| Formula | Space group | Case | experimental value | Theory | Remark | Calculated band gap [eV] |
|---|---|---|---|---|---|---|
| NbIrNiAl | F-43m | - | - | r²SCAN | - | 0.00 |
| Ta$_4$Co$_7$Rh | P$\bar{1}$, triclinic | - | - | GGA-PBEsol | - | 0.00 |
| LaMnSbO$_6$ | P312, trigonal | - | - | PBEsol+SOC | - | 1.48 |
| rhombohedral perovskite potassium niobate | - | - | - | DD-RSH-CAM | - | 4.68 |
| L12 Mn3Ge | Pm-3m | +2.4% uniaxial strain along [001] | unstrained Mn3Ge (phase not stated): band gap = 0 eV (a metal, no gap) | DFT-LDA | - | 0.00 |
| ScZr3 | P4/mmm | - | - | r2SCAN-L | - | 0.00 |
| zinc selenide | R3m, rhombohedral | fixed ZnS cell | unstrained ZnSe (F-43m): band gap = 2.7 eV (bulk) | r²SCAN | - | 2.62 |
| CsHS | P21/m | +1% biaxial strain in the (010) plane, other dimensions held | - | DD-RSH-CAM | - | 6.00 |
| Sb$_2$SnSe$_5$ | P1, triclinic | - | - | B3PW91 | - | 2.12 |
| CdZn4Se4Te | R3m | at 0.5 GPa | - | DFT-LDA | - | 0.00 |
| MgZnO2 | P4/mmm | -1% uniaxial strain along [110] | Mg0.5Zn0.5O (alloy): band gap = 4.5 eV (film) | HSE | - | 3.48 |
| Ta$_2$MoCu$_6$Al$_3$ | Cmmm, orthorhombic | - | - | r2SCAN+rVV10 | - | 0.00 |
| ZnAl2SiN4 | I-42m | on the lattice of ZnAl2GeN4 | - | DD-RSH-CAM | - | 5.36 |
| Li5PSe | P4/mmm | - | - | DD-PBE0 | - | 2.26 |
| Au$_5$Ag | P$\bar{6}$2m, hexagonal | - | - | DFT-LDA | - | 0.00 |
| NbMo2Se2Te4 | P3m1 | at 4.5 GPa | - | rVV10 | - | 0.00 |
| L12 ScIr$_3$ | Pm$\bar{3}$m, cubic | - | - | HSEsol | - | 0.00 |
| Li$_3$ClI$_2$ | Imm2, orthorhombic | - | - | AM05 | - | 4.23 |
| Sr$_3$NbSn$_2$O$_9$ | P$\bar{3}$m1, trigonal | fixed Ba$_3$NbSn$_2$O$_9$ cell | - | r²SCAN | - | 0.00 |
| CsRbY$_2$Se$_4$ | P$\bar{6}$m2, hexagonal | - | - | r2SCANh | - | 2.90 |
| Pd$_4$AuSn | C2/m, monoclinic | - | - | HSEsol | - | 0.00 |
| YTlS$_2$ | R$\bar{3}$m, rhombohedral | - | - | HLE17 | - | 2.35 |
| ZnIn$_2$SnN$_4$ | I$\bar{4}$, tetragonal | - | - | HISS | - | 1.49 |
| In$_5$GaP$_4$As$_2$ | P3m1, trigonal | - | - | GGA-PBEsol | doubtful: the gap is so narrow that the bands may be crossed or inverted | 0.02 |